| Formula | Symmetry | Case | Functional | Result | expt. |
|---|---|---|---|---|---|
| Sn$_3$Rh$_4$La$_2$ | Cmce, no. 64 | - | r2SCAN | states at the Fermi level per eV per atom of its element (La 5d) 0.52; states at the Fermi level per eV per atom of its element (La 4f) 0.080; states at the Fermi level per eV per atom of its element (Rh 4d) 0.49; states at the Fermi level per eV per atom of its element (Sn 5s) 0.043; states at the Fermi level per eV per atom of its element (Sn 5p) 0.43 | - |
| CaAu7Zn5 | Imm2 | - | r2SCAN | resistivity times mean free path along worst axis 14.9 ×10⁻¹⁶ Ω m² | - |
| InBiLa$_2$O$_7$ | Imma, no. 74 | - | HSE06 | calculated band gap 2.16 eV | - |
| Ni$_3$Sc$_2$Ge$_5$ | Cmc2$_1$, no. 36 | - | r2SCAN | mean Bader basin volume (Sc) 10.9 Å³; mean Bader basin volume (Ni) 13.9 Å³; mean Bader basin volume (Ge) 17.5 Å³ | - |
| Y$_4$GeSiS$_2$ | I$\bar{4}$m2, no. 119 | - | r2SCAN | formation energy -1.67 eV per atom | - |
| Y5Mg4Al4 | I4/m | - | r2SCAN | colour CIELAB (L*) 77; colour CIELAB (a*) 1; colour CIELAB (b*) 1; colour CIELAB (C*) 2 | - |
| Cs$_2$AlN$_5$O$_{15}$ | P3$_1$21, no. 152 | - | r2SCAN | mean electron effective mass 14.00 electron masses | - |
| La2S3 | P21/m | - | HSE06 | calculated least direct gap 2.01 eV; calculated band gap with spin-orbit coupling 2.01 eV | La2S3 (phase not stated): band gap = 2.8 eV; La2S3 (γ, Th3P4-defect structure, I-43d): optical gap = 2.9 eV |
| Zn$_9$MgCa$_2$ | R$\bar{3}$m, no. 166 | - | r2SCAN | resistivity times mean free path along worst axis 13.4 ×10⁻¹⁶ Ω m² | - |
| LaBaTe$_2$ | P6$_3$/mmc, no. 194 | - | r2SCAN+rVV10 | reflectance (450 nm) 22 %; reflectance (550 nm) 13 %; reflectance (633 nm) 12 %; reflectance (650 nm) 11 % | - |
| IrRu$_2$La$_5$ | I4/mcm, no. 140 | 193Ir Mössbauer spectrum | r2SCAN | isomer shift against Ir metal (Ir) 1.81 mm/s | - |
| Yb2BiO2(AsO4) | Cmc21 | - | r2SCAN | formation energy -2.25 eV per atom | - |